Calculated properties

compound	space group	system	method	result
monoclinic KAlV3O8	Cm, #8	-	r²SCAN	maximum site-projected spin moment 1.170 μ_B
monoclinic HfVS4	C2/m, #12	collinear AFM, moments changing sign from one (110) plane to the next	PBE+D3(BJ)	maximum site-projected spin moment 0.630 μ_B; energy relative to the solution obtained from ferromagnetic initial spins 47.69 meV per V atom
Zn3NiBr8	-	free-standing 2D crystal	r²SCAN	maximum site-projected spin moment 1.528 μ_B
cubic MnFeNi4O8	F-43m, #216	-	PBE+U	maximum site-projected spin moment 4.230 μ_B